at 0 K, r²SCAN+rVV10 predicts that Ca2P6O17 (P21) has a largest linear electro-optic coefficient at constant strain of 1.21 pm/V, a maximum clamped electro-optic figure of merit n³r of 5.0 pm/V and a constant-strain n³r normalised by the permittivity along the field for the most favourable direction of 0.70 pm/V.
PBEsol gives hexagonal SmCo3B2 (P6/mmm, hexagonal) a bulk modulus B of 222 GPa.
an independent-particle absorption spectrum (r²SCAN+rVV10, shifted to HSE06's gap) predicts that monoclinic ordered CuGaTe0.5S1.5 (C2, monoclinic) (gap: HSE06, wavelength: 589, thickness: 500) has a theoretical offset of the absorption edge above E_g of 0.10 eV, a refractive index at 589 nm of 3.11 and a birefringence Δn at 589 nm of 0.058.
r2SCAN predicts that orthorhombic Rb2CdO2 (100) (Pbcn, orthorhombic) has an E_vac − E_VBM of 2.70 eV.